Simulation summary

[r2SCAN ΔSCF on r2SCAN+rVV10 geometries] H_fcc/Ru(0001) at θ_H = 1, C atom (bonded to 2 H, O and C; one of 3 alike) of intact adsorbed (3-aminopropyl)triethoxysilane, adsorbed at a surface density of 0.63 × 10¹⁴ per cm² (remark: its lab check passed, but had no case like this; at best metastable, as a reacted form is lower): C 1s core-level binding energy relative to EF (calibrated against one experimental peak) = 286.35 eV
[RPBE ΔSCF on r2SCAN+rVV10 geometries] pristine tungsten (110) substrate, C atom (bonded to O and Ru, and to 3 W of the surface; one of 2 alike) of intact adsorbed tricarbonyl(1,3-cyclohexadiene)ruthenium, adsorbed at a surface density of 0.88 × 10¹⁴ per cm² (remark: its lab check passed, but had no case like this; partly dissociated, with a bond stretched by over 18%): C 1s core-level binding energy relative to EF (calibrated against one experimental peak) = 284.71 eV
[PBEsol ΔSCF on r2SCAN+rVV10 geometries] beta-Ga2O3 (010) (clean surface), C atom (bonded to H and 2 C) of intact adsorbed hexafluoroacetylacetone (enol), adsorbed at a surface density of 0.73 × 10¹⁴ per cm² (remark: its lab check passed, but had no case like this; the surface is metastable, as it has a lower form; at best metastable, as a reacted form is lower; a bond of the surface opens): EB(C 1s) (adsorbate-free surface E_vac = 0, calibrated to one experimental line) = 290.79 eV
[PBEsol ΔSCF on r2SCAN+rVV10 geometries] p(2×2)-O/Ir(111) (0.25 ML, fcc hollow), C atom (bonded to 3 H and O; one of 4 alike) of intact adsorbed Ti(OMe)4, adsorbed at a surface density of 0.98 × 10¹⁴ per cm² (remark: its lab check passed, but had no case like this; a bond of the surface opens): C 1s core-level binding energy relative to EF (calibrated against one experimental peak) = 285.24 eV
[HSE06 ΔSCF on r2SCAN+rVV10 geometries] clean Ge(100)-p(2×2) with buckled dimers, C atom (bonded to 3 H and C; one of 4 alike) of intact adsorbed Si(OEt)4, adsorbed at a surface density of 0.78 × 10¹⁴ per cm² (remark: its lab check passed, but had no case like this): EB(C 1s) (adsorbate-free surface E_vac = 0, calibrated to one experimental line) = 289.93 eV
[r2SCAN ΔSCF on r2SCAN+rVV10 geometries] hydroxylated monoclinic HfO2 (-111) facet with 2.3 terminal OH and 2.3 μ-OH groups per nm², C atom (in C2H6GaO; bonded to 3 H and C) of the adsorbed product of the step O-GaEt2* + H2O → O-GaEt(OH)* + C2H6 (earlier: GaEt3 binds at O-H and loses Et as C2H6), adsorbed at a surface density of 0.76 × 10¹⁴ per cm² (remark: its lab check passed, but had no case like this; the product may have lower forms): EB(C 1s) (adsorbate-free surface E_vac = 0, calibrated to one experimental line) = 290.15 eV
[r2SCAN ΔSCF on r2SCAN+rVV10 geometries] pristine molybdenum (110) substrate, C atom (bonded to 3 H and Si; one of 3 alike) of intact adsorbed SiMe3(OH), adsorbed at a surface density of 0.89 × 10¹⁴ per cm² (remark: its lab check passed, but had no case like this): C 1s core-level binding energy relative to EF (calibrated against one experimental peak) = 284.38 eV
[r2SCAN ΔSCF on r2SCAN+rVV10 geometries] clean AlN(10-10) slab, C atom (bonded to H and 2 C) of intact adsorbed hexafluoroacetylacetone (enol), adsorbed at a surface density of 1.08 × 10¹⁴ per cm² (remark: its lab check passed, but had no case like this; at best metastable, as a reacted form is lower): EB(C 1s) (adsorbate-free surface E_vac = 0, calibrated to one experimental line) = 289.64 eV